DFT results

We ran r2SCAN meta-GGA on tetragonal Ru5Sc4Ta (space group P4/mmm, no. 123) and found that its DOS at EF is 0.49 per eV per atom.